DFT results

Calculations on Mn₃Be₃Se₄Te₂ (P3m1) with r2SCAN meta-GGA (remark: not the ground state) yield a formation energy of -0.64 eV/atom.
Calculations on ordered Cs₀.₇₅Rb₁.₂₅Se (Pm) with DFT-LDA (remark: doubtful: it includes the strain energy of another functional's geometry) yield a formation energy of -1.08 eV/atom.